DFT results

Within r²SCAN+rVV10, SrCuInTe3 in P21/m, No. 11 is found to have a minimum Cu–Te interatomic distance of 2.58 Å, a minimum In–Te interatomic distance of 2.88 Å and a minimum Sr–Te interatomic distance of 3.34 Å.
Mg2Pt5Ge in Pbam, No. 55 was studied in r²SCAN, where its minimum Pt–Ge interatomic distance equals 2.57 Å and its minimum Mg–Pt interatomic distance equals 2.70 Å.